When Tl$_2$MnBr$_3$Cl (No. 71) is calculated with HSE, the calculated electronic band gap is 4.10 eV.